DFT results

Q: What does r²SCAN give for TlNi8F24 in Pm-3 (wavelength: 555, thickness: 200)?
A: The reflectance difference between polarizations at 555 nm is 0 points.

Q: What does r²SCAN give for tetragonal copper zinc sulfide (CuZnS2) in I-42d, No. 122?
A: The reflectance difference between polarizations at 555 nm is 2 points.

Q: What does r²SCAN give for Y4AsS3 in I4/mmm?
A: The reflectance difference between polarizations at 555 nm is 5 points.

Task: estimate the r²SCAN result for tetragonal copper nickel gallium sulfide (Cu5NiGa2S8) in P-42m, No. 111.
Answer: reflectance difference between polarizations at 555 nm 4 points

Task: estimate the r²SCAN result for RbNaMgSb in P4/nmm.
Answer: reflectance difference between polarizations at 555 nm 33 points

Q: What does PBEsol give for tetragonal Mo2 Na2 O12 Tl1 W2 in P42/nnm, No. 134 (wavelength: 555, thickness: 200)?
A: The reflectance difference between polarizations at 555 nm is 0 points.

Q: What does r²SCAN give for rhombohedral magnesium titanium nitride (MgTi3N4) in R-3m, No. 166?
A: The reflectance difference between polarizations at 555 nm is 5 points.

Q: What does r²SCAN+rVV10 give for CaY3Te4 in Pm-3m?
A: The reflectance difference between polarizations at 555 nm is 0 points.

Task: estimate the r²SCAN result for tetragonal ordered Sr0.5Ca0.5NiH3 in P4/mmm, No. 123.
Answer: reflectance difference between polarizations at 555 nm 1 points

Task: estimate the r²SCAN+rVV10 result for cubic calcium yttrium bismuth selenide (CaY3BiSe3) in Pm-3m, No. 221.
Answer: reflectance difference between polarizations at 555 nm 0 points

Q: What does r²SCAN+rVV10 give for Bi2InO6 in P42/mnm?
A: The reflectance difference between polarizations at 555 nm is 1 points.

Q: What does r²SCAN give for rhombohedral magnesium titanium tantalum nitride (MgTi2Ta2N5) in R-3m, No. 166?
A: The reflectance difference between polarizations at 555 nm is 11 points.

Task: estimate the r²SCAN result for trigonal I2 Sb1 Sc2 in P-3m1, No. 164.
Answer: reflectance difference between polarizations at 555 nm 10 points

Task: estimate the r²SCAN result for monoclinic F4 Mg15 N1 O14 Ti2 in Pm, No. 6.
Answer: reflectance difference between polarizations at 555 nm 15 points

Task: estimate the r²SCAN result for cubic Ga4 N3 O1 in P-43m, No. 215.
Answer: reflectance difference between polarizations at 555 nm 0 points

Task: estimate the r²SCAN result for hexagonal strontium aluminum rhodium oxide (Sr2AlRhO6) in P63/mmc, No. 194.
Answer: reflectance difference between polarizations at 555 nm 0 points

Q: What does r²SCAN give for tetragonal calcium thulium sulfide (Ca2Tm5S8) in I4/mmm, No. 139?
A: The reflectance difference between polarizations at 555 nm is 2 points.

Q: What does PBEsol give for tetragonal lithium titanium oxide (Li3Ti4O8) in P-4m2, No. 115 (wavelength: 555, thickness: 200)?
A: The reflectance difference between polarizations at 555 nm is 24 points.

Task: estimate the r²SCAN+rVV10 result for trigonal lanthanum magnesium sulfide (La2MgS3) in P-3m1, No. 164.
Answer: reflectance difference between polarizations at 555 nm 53 points

Q: What does r²SCAN give for cubic copper gallium sulfide (Cu3GaS4) in P-43m, No. 215?
A: The reflectance difference between polarizations at 555 nm is 0 points.

Task: estimate the r²SCAN result for cubic lanthanum zirconium nitride (LaZrN2) in Fd-3m, No. 227.
Answer: reflectance difference between polarizations at 555 nm 0 points

Task: estimate the r²SCAN result for Tb2PBr2 in P-3m1.
Answer: reflectance difference between polarizations at 555 nm 22 points

Task: estimate the PBEsol result for fluorite-type TmH2 (wavelength: 555, thickness: 200).
Answer: reflectance difference between polarizations at 555 nm 0 points

Task: estimate the r²SCAN result for orthorhombic potassium chromium sulfide (KCr3S3) in Fmmm, No. 69.
Answer: reflectance difference between polarizations at 555 nm 6 points